{"formula": "Ag2ZnHgAs2S6", "sg": "P1", "xc": "LDA", "V/N [Å³/atom]": 20.1}
{"formula": "potassium hexafluorohafnate (K2HfF6)", "sg": "C2/c", "case": "(001)-plane biaxial strain: +1%", "xc": "PET-OMAD-S (machine-learned potential)", "V/N [Å³/atom]": 14.4}